Q: What does SevenNet-l3i5 (machine-learned potential) give for SrMnWO6 (P312)?
A: The lowest zone-centre optic mode frequency (negative when imaginary) is 103.9 cm-1.

Q: What does DFT-LDA give for ZrPo (P63/mmc) (+1.5% [1-100] uniaxial strain)?
A: The lowest zone-centre optic mode frequency (negative when imaginary) is 96.12 cm-1.

Task: estimate the SevenNet-l3i5 (machine-learned potential) result for Al2CoRh4Cr (P4/mmm).
Answer: lowest zone-centre optic mode frequency (negative when imaginary) 94.22 cm-1

Q: What does PET-OMat-S (machine-learned potential) give for PdZrGe4 (P2/m)?
A: The lowest zone-centre optic mode frequency (negative when imaginary) is -38.03 cm-1.

Task: estimate the optB88-vdW result for Al4Nb2Y (I4/mmm).
Answer: lowest zone-centre optic mode frequency (negative when imaginary) 124.1 cm-1

Task: estimate the rev-vdW-DF2 result for B4NP2As (Pmm2).
Answer: lowest zone-centre optic mode frequency (negative when imaginary) -111.5 cm-1

Q: What does PET-OMat-S (machine-learned potential) give for Y3Li2NaS6 (C2/m)?
A: The lowest zone-centre optic mode frequency (negative when imaginary) is 82.90 cm-1.

Task: estimate the EAM (force field) result for NiPd2CoFe4 (I4/mmm).
Answer: lowest zone-centre optic mode frequency (negative when imaginary) 73.64 cm-1